{"formula": "YTaSbO", "sg": "P4/nmm", "xc": "HSE06", "electronic density of states near the Fermi level (within about 0.2 eV) [states/eV per atom]": 0.541}
{"formula": "GeRu2O6", "sg": "P-31m", "xc": "HSEsol", "electronic density of states near the Fermi level (within about 0.2 eV) [states/eV per atom]": 0.199, "DOS spin polarization near EF [%]": -99.93, "maximum atom-resolved spin moment [μB]": 1.302}
{"formula": "Mg3Rh2Cu", "sg": "P4/mmm", "xc": "LDA", "electronic density of states near the Fermi level (within about 0.2 eV) [states/eV per atom]": 0.334}
{"formula": "Cd4SnSe5", "sg": "I4/mmm", "case": "uniaxial [110] strain of -2%", "xc": "r2SCAN", "electronic density of states near the Fermi level (within about 0.2 eV) [states/eV per atom]": 0.138, "energy difference ΔE with respect to the unstrained lattice [meV/atom]": 2.779, "stress along the uniaxial loading direction (positive for tension) [GPa]": -2.016}
{"formula": "MgScAu2", "sg": "Fm-3m", "xc": "PBEsol", "electronic density of states near the Fermi level (within about 0.2 eV) [states/eV per atom]": 0.502, "⟨vF⟩ [10⁵ m/s]": 7.368, "polarization-averaged intraband plasma energy [eV]": 6.527, "ρ0λ averaged over transport directions [10⁻¹⁶ Ω m²]": 9.274}
{"formula": "HfTiBS", "sg": "R3m", "xc": "vdW-DF3-opt1", "electronic density of states near the Fermi level (within about 0.2 eV) [states/eV per atom]": 0.466, "⟨vF⟩ [10⁵ m/s]": 3.710}
{"formula": "MgZnSn", "sg": "P63mc", "xc": "PBEsol", "electronic density of states near the Fermi level (within about 0.2 eV) [states/eV per atom]": 0.266, "shear modulus (VRH average) [GPa]": 21.89, "E_VRH [GPa]": 58.01, "elastic constant C11 [GPa]": 89.94, "elastic constant C12 [GPa]": 60.04, "elastic constant C13 [GPa]": 27.84}
{"formula": "V3S4Se2", "sg": "P3m1", "case": "in the Sn3S4Se2 lattice", "xc": "LAK", "electronic density of states near the Fermi level (within about 0.2 eV) [states/eV per atom]": 0.646, "DOS spin polarization near EF [%]": 84.85, "maximum atom-resolved spin moment [μB]": 1.554}
{"formula": "AgInGa2", "sg": "Pmm2", "case": "in the AgInSn2 lattice", "xc": "v2-sregTM", "remark": "doubtful", "electronic density of states near the Fermi level (within about 0.2 eV) [states/eV per atom]": 0.527, "⟨vF⟩ [10⁵ m/s]": 7.086}
{"formula": "Nb2V4N3", "sg": "C2", "xc": "LDA", "electronic density of states near the Fermi level (within about 0.2 eV) [states/eV per atom]": 0.540}
{"formula": "VSn", "sg": "I4/mmm", "xc": "vdW-DF3-opt2", "electronic density of states near the Fermi level (within about 0.2 eV) [states/eV per atom]": 0.756, "⟨vF⟩ [10⁵ m/s]": 3.050, "ΔE (vs. P6/mmm phase) [meV/atom]": 13.24}
{"formula": "Fe2Ni2In", "sg": "R-3m", "xc": "PBEsol", "electronic density of states near the Fermi level (within about 0.2 eV) [states/eV per atom]": 1.069, "DOS spin polarization near EF [%]": -60.20, "shear modulus (VRH average) [GPa]": 39.18, "E_VRH [GPa]": 109.1, "elastic constant C11 [GPa]": 288.6, "elastic constant C12 [GPa]": 133.7}
{"formula": "Ta3Ag", "sg": "Pm-3n", "xc": "PBEsol", "electronic density of states near the Fermi level (within about 0.2 eV) [states/eV per atom]": 1.488}
{"formula": "Ga3AlN2As2", "sg": "Cm", "case": "in the Ga3AlN2P2 lattice", "xc": "SCAN+rVV10", "electronic density of states near the Fermi level (within about 0.2 eV) [states/eV per atom]": 0.035}
{"formula": "FeGa2Si", "sg": "P63/mmc", "case": "-2.4% isotropic strain within the (0001) plane", "xc": "HISS", "electronic density of states near the Fermi level (within about 0.2 eV) [states/eV per atom]": 0.249, "energy difference ΔE with respect to the unstrained lattice [meV/atom]": 23.26, "mean in-plane stress (negative in compression) [GPa]": -12.53}
{"formula": "SrCu2Al3", "sg": "P6/mmm", "xc": "r2SCAN", "electronic density of states near the Fermi level (within about 0.2 eV) [states/eV per atom]": 0.291, "polarization-averaged intraband plasma energy [eV]": 5.377, "intraband plasma frequency ωp (E ∥ ab) [eV]": 5.330, "Drude plasma frequency for light polarized along c [eV]": 5.470, "ρ0λ averaged over transport directions [10⁻¹⁶ Ω m²]": 15.15, "in-plane ρλ product [10⁻¹⁶ Ω m²]": 15.05}